r2SCAN meta-GGA gives an interfacial N dangling bond backed by two Si and one Ga, with H added, in Si3N4 on the polar faces of GaN (interface 1 between GaN (Ga face, (0001)) and amorphous Si3N4, 1.4 Å into the Si3N4) (remark: one site in one model; the carrier is trapped on other atoms nearby; a lower structure may be missing; a form with H as a separate proton is probably lower; not checked against measurements) a binding energy Eb referenced to an isolated H atom, positive for a bound state, with the defect charge unchanged at 0 of 4.00 eV and a hydrogen binding energy referenced to the free atom (Fermi energy at the GaN valence-band maximum, positive if favourable) of 4.00 eV.

HISS gives a Si dangling bond (backed by three Si) with added H near the interface of HfO2/SiO2 on Si(001) (bottom interface Si(001)/SiO2, no. 4, 0.7 Å on the Si side) (remark: one site in one model; a lower structure may be missing; the same calculation in HSE06 missed its lab check) a binding energy Eb referenced to an isolated H atom, positive for a bound state, with the defect charge unchanged at 0 of 3.37 eV, an E_bind (isolated H atom reference, EF = E_VBM(Si), > 0 if bound) of 3.37 eV, a BE relative to gas-phase atomic H (EF = (EC + EV)/2 of Si, positive = favorable binding) of 3.37 eV and a BE relative to gas-phase atomic H (EC − EF = 0 in Si, positive = favorable binding) of 3.07 eV.